| compound | symmetry | method | polycrystalline shear modulus in the Voigt-Reuss-Hill approximation [GPa] | VRH Young's modulus [GPa] | ν<sub>H</sub> | longitudinal wave velocity of the polycrystalline aggregate [km/s] | polycrystalline transverse sound velocity [km/s] | elastic Debye temperature θ<sub>D</sub> [K] |
|---|---|---|---|---|---|---|---|---|
| CuS<sub>3</sub>ScSn | P2<sub>1</sub>/m | PET-OMAD-S (machine-learned potential) | 17.45 | 46.79 | 0.341 | 3.897 | 1.917 | 240.8 |